formula  space group  case  functional  result
trigonal B10 Bi1 Pb1 Sc6  P3m1  -  r²SCAN+rVV10  net magnetic moment 0.00 μB/atom
tetragonal O6 Sn2 Ti1  P4₂/mnm  -  HSE06 hybrid DFT  theoretical least direct gap 3.58 eV; theoretical band gap with spin-orbit coupling 3.58 eV; density 6.15 g/cm³; energy above competing phases 39 meV/atom
monoclinic Mo6 Na2 S3 Se3  P2₁/m  -  r²SCAN+rVV10  volume 19.8 Å³/atom
orthorhombic Al1 B5 Ti4  Cmcm  -  DFT-LDA  shear modulus 197 GPa; Young's modulus 453 GPa
triclinic Ca2 O9 Ti5  P-1  -  r²SCAN+U  shear modulus 87 GPa; Young's modulus 223 GPa
orthorhombic Al1 K1 O4 Te1  Cmc2₁  -  r2SCAN meta-GGA  formation energy -2.12 eV/atom
MnGe  P213  (210) surface  r2SCAN meta-GGA  surface energy 1.00 J/m2
triclinic Be1 Cu11 In1 Mg2 Sn5 Te20  P1  -  r²SCAN+rVV10  volume 28.5 Å³/atom